When Li6Sb3Y in Immm is calculated with DFT-r2SCAN, the mass per unit volume is 3.90 g cm⁻³, the formation energy with respect to competing phases is 51 meV per atom and the cohesive energy of the solid is 2.95 eV/atom.